First-principles data

Fe₄HgCaO₈ [R3m] by PBEsol (remark: doubtful: it includes the strain energy of another functional's geometry) → E_f -1.30 eV/atom
ZrSiGe₂ [Amm2] by PBE → E_f -0.09 eV/atom
Pb₂CGe [P3m1] by PBEsol → E_f 1.04 eV/atom
AlCuIr [F4̄3m] by PBE → E_f 0.02 eV/atom
MoRuN₂ [R3̄m] by r²SCAN (remark: doubtful: it includes the strain energy of another functional's geometry) → E_f 0.24 eV/atom
AlAg₆Sb [Pmm2] by PBEsol → E_f -0.03 eV/atom
Ta4NiAl11 [C222] by PBE (remark: doubtful: it includes the strain energy of another functional's geometry) → E_f -0.28 eV/atom
TiSnSr₂O₆ [P4/mmm], initially P4/mmm by r²SCAN → E_f -2.98 eV/atom